Computed values

Cu2CdGeO4 (I4mm) | DFT-PBEsol | calculated band gap: 0.00 eV
cubic HgMoTa2 (Fm-3m), external pressure of 12 GPa | DFT (LDA) | volume: 16.2 Å³ per atom
MoSTe, sheet | HSE06@PBE (remark: doubtful) | ionization potential: 4.66 eV
rhombohedral Mg2AsI (R3m) | vdW-DF | lowest optical phonon at the zone centre (negative if imaginary): 32.50 cm⁻¹
AuAgZn6 (R-3m), at 2.5 GPa | DFT-PBE | lattice constant a: 4.408 Å | lattice constant c: 21.67 Å | density: 9.524 g/cm³ | mean distance to the nearest neighbour: 2.687 Å | shortest distance from Zn to its first shell of neighbours: 2.676 Å | longest distance from Zn to its first shell of neighbours: 3.149 Å
monoclinic TaLuS2Se2 (Pm), lattice parameters set to InTaS2Se2 values | r²SCAN+D3(BJ) (remark: doubtful) | density of states within about 0.2 eV of the Fermi level: 0.064 states/eV per atom
rhombohedral InScO3 (R3c) | DFT (LDA) | lowest optical phonon at the zone centre (negative if imaginary): 144.5 cm⁻¹
hexagonal GaMn3 | DFT-PBEsol (remark: not the ground state) | density of states within about 0.2 eV of the Fermi level: 1.629 states/eV per atom | spin polarisation near the Fermi level: 58.02 % | largest spin moment on one atom: 1.169 μB [measured: ordered moment = 2.4 μB (D0_19, for Mn)]